When the molybdenum platinum germanide Mo$_{6}$PtGe in Pm$\bar{3}$ is calculated with DFT-r2SCAN, the K$_{0}$ is 269 GPa.

When InGaN2 in Pmc21 is calculated with DFT-r2SCAN, the K$_{0}$ is 165 GPa.

When intermetallic Sc$_{2}$HfIr in Cmcm is calculated with DFT-r2SCAN, the K$_{0}$ is 86 GPa.

We ran DFT-r2SCAN on MnAg$_{4}$Ge$_{2}$S$_{7}$ in Cc and found that its K$_{0}$ is 56 GPa.

We ran r2SCAN+U on TlCoCl3 in Pbca and found that its K$_{0}$ is 22 GPa.

When the hafnium tin carbide Hf$_{3}$SnC$_{2}$ in P6$_{3}$/mmc is calculated with DFT-r2SCAN, the K$_{0}$ is 170 GPa.

When intermetallic Sc$_{2}$Zn$_{3}$Ga$_{3}$ in Pmmm is calculated with DFT-r2SCAN, the K$_{0}$ is 89 GPa.

We ran DFT-r2SCAN on hexagonal GdH$_{3}$ in P$\bar{3}$c1 and found that its K$_{0}$ is 78 GPa. As measured, GdH3 (P-3c1) has a bulk modulus of 80 GPa (hcp, pressure derivative fixed at 4, X-ray compression).

We ran DFT-r2SCAN on KHPO$_{3}$F in P2$_{1}$ and found that its K$_{0}$ is 22 GPa.

When the cobalt nickel silicide CoNiSi$_{4}$ in R$\bar{3}$m is calculated with DFT-r2SCAN, the K$_{0}$ is 188 GPa.

We ran DFT-r2SCAN on WHoO$_{4}$Br in P$\bar{1}$ and found that its K$_{0}$ is 58 GPa.

When the bismuth aluminum oxide BiAlO$_{3}$ in P2$_{1}$/c is calculated with DFT-r2SCAN, the K$_{0}$ is 52 GPa.

When intermetallic Pd$_{2}$Ga$_{2}$Al in P$\bar{3}$m1 is calculated with DFT-r2SCAN, the K$_{0}$ is 133 GPa.

When C$_{18}$H$_{24}$CdN$_{10}$O$_{6}$ in P$\bar{1}$ is calculated with r2SCAN+rVV10, the K$_{0}$ is 19 GPa.

When Y3Pd2Zn in P4/mmm is calculated with DFT-r2SCAN, the K$_{0}$ is 84 GPa.

We ran DFT-r2SCAN on MoRh2Pt4 in C2/m and found that its K$_{0}$ is 280 GPa.